a mean-field microkinetic model on r²SCAN+rVV10//rev-vdW-DF2 (worse than guessing on published processes) run on thermal ALD of ruthenium on the (101̄5) surface of ruthenium by sequential exposure to (η4-buta-1,3-diene)(η6-ethylbenzene)ruthenium(0) and O₃, doses: 10 Pa for 2 s then 100 Pa for 10 s, with 5 s purges, PhEt: ethylbenzene (remark: this model missed its lab check; every site acts as a step edge in the model; the precursor already loosens a ligand as it lands; the model has no sink for the precursor's carbon, so any that stays limits growth; saturation is unsure, as dense layers rebuild the surface; self-limited growth) finished: net growth per cycle of ruthenium at a deposition temperature of 200 °C = 17 atoms/nm²